DFT results

HSE run on β-SiC, Ni replacing Si (NiSi), 3C polytype, charge -1, spin 3/2, about Td symmetry, nucleus: Si with 4 C at 1.85 to 1.90 Å, 3.07 Å from the atom with the most spin, mean of 12 alike (remark: the isotropic part lacks core polarization) finished: A_iso(²⁹Si) = -0.14 MHz, A_dip(²⁹Si) (A∥ = A_iso + 2A_dip) = -0.40 MHz